Simulation summary

With r²SCAN on HSE06 geometries, we obtain for a tin dopant on a hafnium site adjacent to a lithium interstitial (Sn_Hf–Li_i) in m-HfO2 (charge 0, spin 1/2, about C1 symmetry, nucleus: O with 1 Li at 2.07 Å, 3 Hf at 2.17 to 2.20 Å and 1 Sn at 2.45 Å, 2.45 Å from the atom with the most spin) (remark: this charge is never the stable one) a quadrupole coupling eQVzz/h of ¹⁷O of 0.64 MHz and a net spin on the atom (in its Voronoi cell) of 0.087 electrons.